Simulation summary

Within r2SCAN+rVV10, the etch step (*NH)Si(CH3)3 + HF(g) + H2O(g) → *NH2 + H2O(g) + SiF(CH3)3(g) (HF breaking the last Si-N back bond, with H2O as the proton's relay) on (101)-oriented α-cristobalite SiO₂ with 4.9 single surface silanol groups per square nanometer (simulation cell of 1.63 nm²) (remark: this method missed its lab check on barriers; a better way to the gas may need less) is found to have an effective activation energy Ea,eff (largest rise from any state to any subsequent state, desorption included) of 1.24 eV.